crystal, space group, system, functional, remark, result
Mg2Ni3Ga, "R-3m, No. 166", +4.5% [1-100] uniaxial strain, SevenNet-l3i5 (machine-learned potential), -, strain energy 9.819 meV per atom; axial stress under uniaxial loading (tensile positive) 5.021 GPa
TiTa2NbCo8, R3m, -1.6% uniaxial strain along [0001], MACE-MPA-0 (machine-learned potential), -, strain energy 2.294 meV per atom; axial stress under uniaxial loading (tensile positive) -3.642 GPa
ordered In0.25Ga0.75S, "P3m1, No. 156", +1.5% [1-100] uniaxial strain, LDA, -, strain energy 1.420 meV per atom; axial stress under uniaxial loading (tensile positive) 1.399 GPa
Ba2OI2, "Cmmm, No. 65", +2% [010] uniaxial strain, WC, -, strain energy 1.112 meV per atom; axial stress under uniaxial loading (tensile positive) 0.528 GPa
SrAg2, "Imma, No. 74", under biaxial strain of +1% in the (001) plane, PBE, doubtful, strain energy 0.864 meV per atom
ordered InP0.2As0.8, "I-4m2, No. 119", +1.5% [110] uniaxial strain, PET-OMat-S (machine-learned potential), -, strain energy 1.097 meV per atom; axial stress under uniaxial loading (tensile positive) 0.781 GPa
HgZn3S4, P3m1, -0.75% biaxial strain in the (0001) plane, Stillinger-Weber (force field), -, strain energy 0.829 meV per atom; average in-plane stress (tensile positive) -0.813 GPa
NaLaMn2O6, P4/mmm, -0.8% uniaxial strain along [110], MACE-MPA-0 (machine-learned potential), not the ground state, strain energy 0.527 meV per atom; axial stress under uniaxial loading (tensile positive) -1.847 GPa
ordered CoGe0.25Si0.75, "R3, No. 146", under biaxial strain of +0.5% in the (0001) plane, MACE-MPA-0 (machine-learned potential), -, strain energy 0.741 meV per atom; average in-plane stress (tensile positive) 2.110 GPa
10H-ZnS, -, +3% [0001] uniaxial strain, LDA, -, strain energy 6.544 meV per atom; axial stress under uniaxial loading (tensile positive) 3.711 GPa
wurtzite CuCl, P63mc, -1% uniaxial strain along [1-100], PBE+D3(BJ), -, strain energy 0.063 meV per atom; axial stress under uniaxial loading (tensile positive) -0.137 GPa
In3GaTe2Se2, "F222, No. 22", under biaxial strain of -0.75% in the (010) plane, MACE-MPA-0 (machine-learned potential), -, strain energy 0.586 meV per atom; average in-plane stress (tensile positive) -0.416 GPa
ordered W0.5Mo0.5Te2, -, "two-dimensional crystal, uniaxial Δa/a_0 = +1.5%, with a the shortest lattice vector", Stillinger-Weber (force field), -, strain energy 2.089 meV per atom; uniaxial stress as force per unit width (positive for tension) 1.201 N/m
AuCu2, "P-3m1, No. 164", -3% [0001] uniaxial strain, rev-vdW-DF2, doubtful, strain energy 7.113 meV per atom; axial stress under uniaxial loading (tensile positive) -4.794 GPa
Fe3TeO6, "R3, No. 146", +0.75% [0001] uniaxial strain, SevenNet-0 (machine-learned potential), -, strain energy 0.205 meV per atom; axial stress under uniaxial loading (tensile positive) 0.753 GPa
YSc3AlInN6, "Pmm2, No. 25", +1.6% [100] uniaxial strain, MACE-MPA-0 (machine-learned potential), -, strain energy 3.134 meV per atom; axial stress under uniaxial loading (tensile positive) 5.258 GPa